Compound  Case  Functional  Result
second transition state of In-As bond breaking during aqueous etching of InAs with H$_{3}$PO$_{4}$ (modeled by the InCl$_{2}$(H$_{2}$O)-AsH$_{2}$ cluster)  3 further explicit waters, etchant at 1 mol/L, a path on which the metal first binds the new group; at this point: 2 H transfers  B3LYP-D4/C-PCM  In(central)–As(leaving) bond length 2.638 Å; absolute value of the imaginary frequency 1130 cm^-1
2nd intermediate of In-As scission in InAs wet etching (etchant HF, water solvent, cluster model In(OH)$_{2}$(H$_{2}$O)-AsH$_{2}$)  6 further explicit waters, etchant at 1 mol/L, a path on which the metal first binds the new group; at this point: with the bond whole and a new group other than water on the metal  B3LYP-D4/C-PCM  In(central)–As(leaving) bond length 2.793 Å; new In–F bond length 2.126 Å; ∠(new ligand–central atom–leaving group) 95 °